DFT results

| Compound | Symmetry | Case | Functional | Surface energy per unit area [J/m²] |
|---|---|---|---|---|
| FePdP | P-62m | (21-31)-oriented surface | DFT (r2SCAN) | 1.23 |
| CsPd2Si2 | I4/mmm | (0 0 1)-oriented surface | DFT (r2SCAN) | 0.31 |
| MnCo5Ga6 | Immm | (0 1 1)-oriented surface | DFT (r2SCAN) | 1.62 |
| CaMg2Se3 | P-3m1 | (10-11)-oriented surface | r²SCAN+rVV10 | 0.69 |